amorphous InGaZnO4 generated with a cooling rate of 3 K/ps, In atom (bonded to 5 O; 2.62 Å from the defect) at interstitial H (charge -1; as a hydroxyl; nearest metals Ga at 2.5 Å, Zn at 2.5 Å, In at 2.6 Å, In at 2.6 Å and Zn at 3.3 Å) | r²SCAN (remark: such values missed their lab check, which had only other elements; a learned potential made the glass; it may ionize in a larger cell; metals trap two of the electrons, and in HSE06 such forms are almost never as stable as charge +1) | ¹¹⁵In NMR quadrupolar coupling parameter C_Q -245 MHz | electric-field-gradient (EFG) asymmetry η 0.87